Simulation summary

With HSE06, we obtain for a strontium-on-hafnium substitution neighboring a fluorine-on-oxygen substitution in monoclinic ordered Hf0.5Zr0.5O2 [Pc] (ordered mixed crystal) a metastable trap level E_t − E_v (-/0) of 0.80 eV, a metastable trap depth E_c − E_t (-/0) of 4.78 eV, a metastable trap level E_t − E_v (2-/-) of 5.52 eV, a metastable trap depth E_c − E_t (2-/-) of 0.07 eV, a metastable trap level E_t − E_v (3-/2-) of 5.42 eV and a metastable trap depth E_c − E_t (3-/2-) of 0.16 eV.
Calculations on the (0001) surface of WNiP2 [P63/mmc] (ending in half a plane of Ni over P) with r2SCAN yield a WF of 4.54 eV.